r²SCAN+D3(BJ) gives an atomically thin sheet of Tl2O2ClBr in Pmm2 (1 layer thick) (remark: doubtful) an electron affinity of 6.40 eV.